r2SCAN+rVV10 run on wurtzite AlN with Sb on 4.17% of the cation sites, stress-free, one quasi-random Al46Sb2N48 cell finished: mean Z* of Al normal to the c axis = 2.57 e, mean Born dynamical charge of Al along [0001] or [001] (c axis) = 2.73 e, mean Z* of Sb normal to the c axis = 2.25 e, mean Born dynamical charge of Sb along [0001] or [001] (c axis) = 3.13 e, mean Z* of N normal to the c axis = -2.56 e, mean Born dynamical charge of N along [0001] or [001] (c axis) = -2.74 e
r2SCAN+rVV10 run on magnesium- and silicon-codoped wurtzite AlN, with 16.7% and 16.7% of cation sites occupied, respectively, (0001) film, +1% biaxial strain, one Al32Mg8Si8N48 SQS finished: mean Z* of Al normal to the c axis = 2.56 e, mean Born dynamical charge of Al along [0001] or [001] (c axis) = 2.71 e, mean Z* of Mg normal to the c axis = 1.83 e, mean Born dynamical charge of Mg along [0001] or [001] (c axis) = 1.99 e, mean Z* of Si normal to the c axis = 3.10 e, mean Born dynamical charge of Si along [0001] or [001] (c axis) = 3.16 e
r2SCAN+rVV10 run on wurtzite AlN with Si on 4.17% of the cation sites and C on 4.17% of the anion sites, stress-free, one quasi-random Al46Si2C2N46 cell finished: mean Z* of Al normal to the c axis = 2.53 e, mean Born dynamical charge of Al along [0001] or [001] (c axis) = 2.70 e, mean Z* of Si normal to the c axis = 2.98 e, mean Born dynamical charge of Si along [0001] or [001] (c axis) = 2.90 e, mean Z* of N normal to the c axis = -2.55 e, mean Born dynamical charge of N along [0001] or [001] (c axis) = -2.71 e
r2SCAN+rVV10 run on wurtzite AlN with Y on 16.7% of the cation sites, (0001) film at +3% biaxial strain, one quasi-random Al40Y8N48 cell finished: mean Z* of Al normal to the c axis = 2.59 e, mean Born dynamical charge of Al along [0001] or [001] (c axis) = 2.74 e, mean Z* of Y normal to the c axis = 3.14 e, mean Born dynamical charge of Y along [0001] or [001] (c axis) = 3.50 e, mean Z* of N normal to the c axis = -2.68 e, mean Born dynamical charge of N along [0001] or [001] (c axis) = -2.87 e
r2SCAN+rVV10 run on wurtzite-type AlN with lutetium substituted on 8.33% of the cation sites, (0001) film, +3% biaxial strain, one Al44Lu4N48 SQS finished: mean Z* of Al normal to the c axis = 2.57 e, mean Born dynamical charge of Al along [0001] or [001] (c axis) = 2.76 e, mean Z* of Lu normal to the c axis = 2.79 e, mean Born dynamical charge of Lu along [0001] or [001] (c axis) = 3.26 e, mean Z* of N normal to the c axis = -2.59 e, mean Born dynamical charge of N along [0001] or [001] (c axis) = -2.80 e
r2SCAN+rVV10 run on wurtzite Al0.67Sc0.33N with Ga on 16.7% of the cation sites, (0001) film at 0% biaxial strain, one quasi-random Al24Sc16Ga8N48 cell finished: mean Z* of Al normal to the c axis = 2.65 e, mean Born dynamical charge of Al along [0001] or [001] (c axis) = 2.73 e, mean Z* of Sc normal to the c axis = 3.01 e, mean Born dynamical charge of Sc along [0001] or [001] (c axis) = 3.27 e, mean Z* of Ga normal to the c axis = 2.66 e, mean Born dynamical charge of Ga along [0001] or [001] (c axis) = 2.86 e
r2SCAN+rVV10 run on wurtzite Al0.75Sc0.25N with B on 8.33% of the cation sites, (0001) film at -1% biaxial strain, one quasi-random Al32Sc12B4N48 cell finished: mean Z* of Al normal to the c axis = 2.61 e, mean Born dynamical charge of Al along [0001] or [001] (c axis) = 2.75 e, mean Z* of B normal to the c axis = 2.19 e, mean Born dynamical charge of B along [0001] or [001] (c axis) = 2.68 e, mean Z* of Sc normal to the c axis = 3.07 e, mean Born dynamical charge of Sc along [0001] or [001] (c axis) = 3.22 e
r2SCAN+rVV10 run on m-phase ZrO2 (P21/c) containing aluminum at 6.25% and tungsten at 3.12% of all cations, σ = 0, single SQS configuration, Zr29Al2WO64 finished: Z*(Al), mean = 3.49 e, Z*(Zr), mean = 5.29 e, Z*(W), mean = 6.67 e, Z*(O), mean = -2.61 e